{"formula": "amorphous indium-gallium oxide (1:2 In:Ga)", "case": "Ga atom (neighbours O at 1.81, 1.84, 1.93 and 2.15 Å; H at 1.72 Å; nearest metal Ga at 2.80 Å; 1.72 Å from the defect) at an O vacancy holding two H (charge +2; as one H on metal and a hydroxyl; the missing O was bonded to 4 Ga; nearest metals Ga at 1.8 Å, Ga at 2.0 Å, Ga at 2.2 Å, Ga at 2.2 Å and Ga at 3.3 Å)", "xc": "HSE06 on r2SCAN geometries", "remark": "such values missed their lab check; a learned potential made the glass", "⁷¹Ga quadrupolar coupling constant C_Q [MHz]": -27.0, "EFG tensor asymmetry": 0.55}
{"formula": "amorphous Ga-Zn oxide (Ga:Zn = 1:1)", "case": "Ga atom (bonded to 4 O; 3.13 Å from the defect) at interstitial H (charge +1; as a hydroxyl; nearest metals Ga at 2.2 Å, Zn at 2.4 Å, Zn at 2.5 Å, Zn at 2.6 Å and Ga at 2.7 Å)", "xc": "DFT-r2SCAN", "remark": "such values missed their lab check; a learned potential made the glass", "⁷¹Ga quadrupolar coupling constant C_Q [MHz]": -12.0, "EFG tensor asymmetry": 0.80}
{"formula": "a-InGaZnO4 obtained at a quenching rate of 3 K ps⁻¹", "case": "Ga atom (bonded to 5 O; to 6 O without the defect; 2.33 Å from the defect) at an O vacancy holding one H (charge -1; as H on metal; the missing O was bonded to 2 In, 1 Ga and 1 Zn; nearest metals In at 1.3 Å, In at 2.1 Å, Ga at 2.3 Å, Zn at 2.7 Å and Ga at 3.4 Å)", "xc": "LAK on r2SCAN geometries", "remark": "such values missed their lab check; a learned potential made the glass; metals trap two of the electrons, and in HSE06 such forms are almost never as stable as charge +1", "⁷¹Ga quadrupolar coupling constant C_Q [MHz]": -11.2}
{"formula": "amorphous In-Ga-Zn oxide (In:Ga:Zn = 2:1:1)", "case": "Ga atom (bonded to 4 O; 3.52 Å from the defect) at an O vacancy (charge +2; the missing O was bonded to 2 In and 2 Zn; nearest metals Zn at 2.2 Å, Zn at 2.4 Å, In at 2.5 Å, In at 2.7 Å and Ga at 2.9 Å)", "xc": "LAK on r2SCAN geometries", "remark": "such values missed their lab check; a learned potential made the glass; includes a lasting rearrangement of the glass", "⁷¹Ga quadrupolar coupling constant C_Q [MHz]": 22.0}
{"formula": "amorphous In-Ga-Zn oxide (In:Ga:Zn = 1:3:2)", "case": "Ga atom (bonded to 4 O; 2.85 Å from the defect) at an O vacancy (charge +2; the missing O was bonded to 3 Ga; nearest metals Ga at 2.3 Å, Ga at 2.6 Å, Ga at 2.8 Å, Ga at 2.8 Å and Zn at 2.9 Å)", "xc": "LAK on r2SCAN geometries", "remark": "such values missed their lab check; a learned potential made the glass", "⁷¹Ga quadrupolar coupling constant C_Q [MHz]": -17.8}
{"formula": "amorphous indium-gallium oxide (1:5 In:Ga)", "case": "Ga atom (bonded to 4 O at 1.79 to 1.89 Å), melt-quench model no. 2, without defects", "xc": "DFT-r2SCAN", "remark": "such values missed their lab check; a learned potential made the glass", "⁷¹Ga quadrupolar coupling constant C_Q [MHz]": -21.5, "EFG tensor asymmetry": 0.78}
{"formula": "amorphous indium gallium zinc oxide with an atomic ratio of In:Ga:Zn = 1:2:1", "case": "Ga atom (bonded to 4 O; to 5 O without the defect; 2.13 Å from the defect) at an O vacancy holding one H (charge +1; as H on metal; the missing O was bonded to 1 In, 2 Ga and 1 Zn; nearest metals Ga at 1.8 Å, Ga at 2.1 Å, In at 2.2 Å, Zn at 2.4 Å and Zn at 3.6 Å)", "xc": "LAK on r2SCAN geometries", "remark": "such values missed their lab check; a learned potential made the glass", "⁷¹Ga quadrupolar coupling constant C_Q [MHz]": 22.2}
{"formula": "amorphous In-Ga-Zn oxide (In:Ga:Zn = 1:1:2)", "case": "Ga atom (bonded to 5 O; 3.54 Å from the defect) at interstitial H (charge -1; as a hydroxyl; nearest metals Zn at 2.5 Å, In at 2.6 Å, Zn at 2.6 Å, Zn at 2.9 Å and Zn at 3.0 Å)", "xc": "HSE06 on r2SCAN geometries", "remark": "such values missed their lab check; a learned potential made the glass; it may ionize in a larger cell; metals trap two of the electrons, and in HSE06 such forms are almost never as stable as charge +1; includes a lasting rearrangement of the glass", "⁷¹Ga quadrupolar coupling constant C_Q [MHz]": 21.3}
{"formula": "amorphous indium gallium zinc oxide with an atomic ratio of In:Ga:Zn = 2:3:1", "case": "Ga atom (bonded to 4 O at 1.78 to 1.87 Å), melt-quench model no. 1, without defects", "xc": "LAK on r2SCAN geometries", "remark": "such values missed their lab check; a learned potential made the glass", "⁷¹Ga quadrupolar coupling constant C_Q [MHz]": -18.6}
{"formula": "amorphous indium gallium zinc oxide with an atomic ratio of In:Ga:Zn = 4:2:3", "case": "Ga atom (bonded to 4 O; 3.01 Å from the defect) at interstitial H (charge +1; as a hydroxyl; nearest metals Zn at 2.3 Å, Zn at 2.4 Å, Zn at 2.4 Å, In at 2.5 Å and Ga at 3.0 Å)", "xc": "DFT-r2SCAN", "remark": "such values missed their lab check; a learned potential made the glass", "⁷¹Ga quadrupolar coupling constant C_Q [MHz]": 18.1, "EFG tensor asymmetry": 0.77}
{"formula": "amorphous indium gallium zinc oxide with an atomic ratio of In:Ga:Zn = 1:1:4", "case": "Ga atom (bonded to 5 O; to 4 O without the defect; 2.97 Å from the defect) at an O vacancy holding two H (charge 0; as two H on metals; the missing O was bonded to 2 Ga and 1 Zn; nearest metals Zn at 1.9 Å, Ga at 1.9 Å, Ga at 2.1 Å, Ga at 3.0 Å and Ga at 3.1 Å)", "xc": "LAK on r2SCAN geometries", "remark": "such values missed their lab check; a learned potential made the glass; includes a lasting rearrangement of the glass; the sign means little, as η is near 1", "⁷¹Ga quadrupolar coupling constant C_Q [MHz]": 10.0}
{"formula": "amorphous indium gallium zinc oxide with an atomic ratio of In:Ga:Zn = 1:3:6", "case": "Ga atom (bonded to 4 O; 3.07 Å from the defect) at an O vacancy (charge +2; the missing O was bonded to 1 In, 2 Ga and 1 Zn; nearest metals Zn at 2.3 Å, In at 2.6 Å, Ga at 2.8 Å, Ga at 2.9 Å and Ga at 3.1 Å)", "xc": "HSE06 on r2SCAN geometries", "remark": "such values missed their lab check; a learned potential made the glass; the sign means little, as η is near 1", "⁷¹Ga quadrupolar coupling constant C_Q [MHz]": 9.9}
{"formula": "amorphous form of Ga2O3", "case": "Ga atom (bonded to 5 O; 3.36 Å from the defect) at an O vacancy holding two H (charge 0; as two H on metals; the missing O was bonded to 4 Ga; nearest metals Ga at 1.8 Å, Ga at 2.1 Å, Ga at 2.2 Å, Ga at 2.3 Å and Ga at 3.2 Å)", "xc": "LAK on r2SCAN geometries", "remark": "such values missed their lab check; a learned potential made the glass", "⁷¹Ga quadrupolar coupling constant C_Q [MHz]": -15.6}
{"formula": "amorphous gallium-zinc oxide (1:2 Ga:Zn)", "case": "Ga atom (neighbours O at 1.84, 1.87 and 1.93 Å; H at 1.55 Å; nearest metal Zn at 3.15 Å; 1.55 Å from the defect) at an O vacancy holding one H (charge -1; as H on metal; the missing O was bonded to 2 Ga and 2 Zn; nearest metals Ga at 1.8 Å, Zn at 2.6 Å, Zn at 2.8 Å, Zn at 3.3 Å and Zn at 3.4 Å)", "xc": "DFT-r2SCAN", "remark": "such values missed their lab check; a learned potential made the glass; metals trap two of the electrons, and in HSE06 such forms are almost never as stable as charge +1; includes a lasting rearrangement of the glass", "⁷¹Ga quadrupolar coupling constant C_Q [MHz]": -28.2, "EFG tensor asymmetry": 0.42}
{"formula": "amorphous indium-gallium oxide (1:1 In:Ga)", "case": "Ga atom (bonded to 4 O; 3.47 Å from the defect) at interstitial H (charge +1; as a hydroxyl; nearest metals In at 2.7 Å, In at 2.7 Å, In at 2.9 Å, Ga at 2.9 Å and In at 3.0 Å)", "xc": "DFT-r2SCAN", "remark": "such values missed their lab check; a learned potential made the glass", "⁷¹Ga quadrupolar coupling constant C_Q [MHz]": -14.1, "EFG tensor asymmetry": 0.30}
{"formula": "amorphous indium gallium zinc oxide with an atomic ratio of In:Ga:Zn = 2:1:3", "case": "Ga atom (bonded to 4 O; 3.61 Å from the defect) at an O vacancy holding two H (charge 0; as two H on metals; the missing O was bonded to 1 In and 2 Zn; nearest metals Zn at 2.2 Å, In at 2.2 Å, Zn at 2.4 Å, In at 2.9 Å and Zn at 3.2 Å)", "xc": "LAK on r2SCAN geometries", "remark": "such values missed their lab check; a learned potential made the glass", "⁷¹Ga quadrupolar coupling constant C_Q [MHz]": 13.6}